DFT results

Li and Zr co-doped wurtzite GaN (12.5% and 25% of cation sites, respectively) (stress-free, Ga₃₀Zr₁₂Li₆N₄₈ SQS supercell, one configuration, monodomain) was studied in PBEsol (remark: not checked against measurements), where its elastic constant C11 equals 238 GPa, its elastic constant C12 equals 116 GPa, its elastic constant C13 equals 101 GPa, its elastic constant C33 equals 159 GPa and its elastic constant C44 equals 69 GPa.

Zn and Zr co-doped wurtzite AlN (16.7% and 16.7% of cation sites, respectively) ((0001)-oriented film at +3% biaxial strain, single Al₃₂Zn₈Zr₈N₄₈ special quasirandom structure, monodomain) was studied in r2SCAN (remark: not checked against measurements), where its elastic constant C11 equals 280 GPa, its elastic constant C12 equals 112 GPa, its elastic constant C13 equals 113 GPa, its elastic constant C33 equals 205 GPa and its elastic constant C44 equals 107 GPa.

wurtzite Al0.67Sc0.33N with Ge on 18.8% of the cation sites and compensating vacancies on 6.25% of the cation sites (stress-free, one quasi-random Al20Sc16Ge9N48 cell, single domain) was studied in r²SCAN+rVV10 (remark: not checked against measurements), where its elastic constant C11 equals 268 GPa, its elastic constant C12 equals 132 GPa, its elastic constant C13 equals 111 GPa, its elastic constant C33 equals 196 GPa and its elastic constant C44 equals 93 GPa.

Within r2SCAN, polar orthorhombic ZrO₂ (space group Pca2₁) ((011)-oriented film, ε = -1% (biaxial), monodomain, x1 along the long cell axis, x3 along P referenced to fluorite) (remark: not checked against measurements) is found to have an elastic constant C11 of 395 GPa, an elastic constant C22 of 404 GPa, an elastic constant C33 of 389 GPa, an elastic constant C23 of 134 GPa, an elastic constant C13 of 119 GPa and an elastic constant C12 of 157 GPa.

Within r2SCAN, ZnO (wurtzite), Mg content 16.7% of cation sites ((0001)-oriented film at -3% biaxial strain, single Zn₄₀Mg₈O₄₈ special quasirandom structure, monodomain) (remark: not checked against measurements) is found to have an elastic constant C11 of 216 GPa, an elastic constant C12 of 136 GPa, an elastic constant C13 of 121 GPa, an elastic constant C33 of 275 GPa and an elastic constant C44 of 32 GPa.

ZnO (wurtzite), Be content 4.17% of cation sites (stress-free, Zn₄₆Be₂O₄₈ SQS supercell, one configuration, monodomain) was studied in LDA (remark: not checked against measurements), where its elastic constant C11 equals 225 GPa, its elastic constant C12 equals 138 GPa, its elastic constant C13 equals 123 GPa, its elastic constant C33 equals 246 GPa and its elastic constant C44 equals 40 GPa.

GaN (wurtzite), Sc content 8.33% of cation sites (stress-free, Ga₄₄Sc₄N₄₈ SQS supercell, one configuration, monodomain) was studied in HSE06 (remark: not checked against measurements), where its elastic constant C11 equals 343 GPa, its elastic constant C12 equals 135 GPa, its elastic constant C13 equals 106 GPa, its elastic constant C33 equals 353 GPa and its elastic constant C44 equals 94 GPa.

Within PBEsol, polar orthorhombic (Pca21) HfO2 with Dy on 12.5% of the cation sites and compensating vacancies on 3.12% of the O sites (stress-free, one quasi-random Hf28Dy4O62 cell, single domain, axis 1 the long one and 3 along the polarization as counted from fluorite) (remark: not checked against measurements) is found to have an elastic constant C11 of 326 GPa, an elastic constant C22 of 369 GPa, an elastic constant C33 of 372 GPa, an elastic constant C23 of 130 GPa, an elastic constant C13 of 113 GPa and an elastic constant C12 of 143 GPa.

Within LDA, GaN (wurtzite), Sc content 16.7% of cation sites ((0001)-oriented film at -1% biaxial strain, single Ga₄₀Sc₈N₄₈ special quasirandom structure, monodomain) (remark: not checked against measurements) is found to have an elastic constant C11 of 331 GPa, an elastic constant C12 of 155 GPa, an elastic constant C13 of 125 GPa, an elastic constant C33 of 336 GPa and an elastic constant C44 of 79 GPa.

the polar Pca2₁ phase of HfO₂ with 6.25 cat.% Y and compensating vacancies on 1.56% of O sites ((111)-oriented film, ε = -2% (biaxial), one Hf₃₀Y₂O₆₃ special quasirandom structure, monodomain, x1 along the long cell axis, x3 along P referenced to fluorite) was studied in PBEsol (remark: not checked against measurements), where its elastic constant C11 equals 411 GPa, its elastic constant C22 equals 395 GPa, its elastic constant C33 equals 388 GPa, its elastic constant C23 equals 140 GPa, its elastic constant C13 equals 141 GPa and its elastic constant C12 equals 176 GPa.

Within r²SCAN+rVV10, wurtzite GaN with Be on 8.33% of the cation sites and Si on 8.33% of the cation sites (stress-free, one quasi-random Ga40Be4Si4N48 cell, single domain) (remark: not checked against measurements) is found to have an elastic constant C11 of 376 GPa, an elastic constant C12 of 135 GPa, an elastic constant C13 of 97 GPa, an elastic constant C33 of 403 GPa and an elastic constant C44 of 102 GPa.

Within r²SCAN+rVV10, polar orthorhombic (Pca21) ZrO2 with N on 3.12% of the anion sites and H on 3.12% of the anion sites (zero external stress, Zr₃₂O₆₀N₂H₂ periodic cell, one domain, index 1 for the long axis and 3 for the polar axis, pointing along P relative to fluorite) (remark: not checked against measurements) is found to have an elastic constant C11 of 377 GPa, an elastic constant C22 of 384 GPa, an elastic constant C33 of 385 GPa, an elastic constant C23 of 131 GPa, an elastic constant C13 of 113 GPa and an elastic constant C12 of 146 GPa.

Within HSE06, ZnO (wurtzite), Mg content 33.3% of cation sites (stress-free, Zn₃₂Mg₁₆O₄₈ SQS supercell, one configuration, monodomain) (remark: not checked against measurements) is found to have an elastic constant C11 of 209 GPa, an elastic constant C12 of 114 GPa, an elastic constant C13 of 100 GPa, an elastic constant C33 of 198 GPa and an elastic constant C44 of 47 GPa.

Within PBEsol, Li and B co-doped wurtzite ZnO (8.33% and 8.33% of cation sites, respectively) (stress-free, Zn₄₀Li₄B₄O₄₈ SQS supercell, one configuration, monodomain) (remark: not checked against measurements) is found to have an elastic constant C11 of 162 GPa, an elastic constant C12 of 90 GPa, an elastic constant C13 of 84 GPa, an elastic constant C33 of 186 GPa and an elastic constant C44 of 35 GPa.

Within HSE06, cation-codoped polar orthorhombic ZrO₂ containing Ga (3.12% of cation sites) and Ta (3.12% of cation sites) (zero stress, single Zr₃₀GaTaO₆₄ SQS, single domain, axis 1 ∥ long axis, axis 3 ∥ P (fluorite reference)) (remark: not checked against measurements) is found to have an elastic constant C11 of 318 GPa, an elastic constant C22 of 394 GPa, an elastic constant C33 of 396 GPa, an elastic constant C23 of 128 GPa, an elastic constant C13 of 90 GPa and an elastic constant C12 of 119 GPa.

Within r2SCAN, the polar Pca2₁ phase of ZrO₂ with 12.5 cat.% Gd and compensating vacancies on 3.12% of O sites ((111)-oriented film, ε = 0% (biaxial), one Zr₂₈Gd₄O₆₂ special quasirandom structure, monodomain, x1 along the long cell axis, x3 along P referenced to fluorite) (remark: not checked against measurements; a more distorted form of the stress-free polar phase is lower) is found to have an elastic constant C11 of 319 GPa, an elastic constant C22 of 356 GPa, an elastic constant C33 of 370 GPa, an elastic constant C23 of 130 GPa, an elastic constant C13 of 109 GPa and an elastic constant C12 of 131 GPa.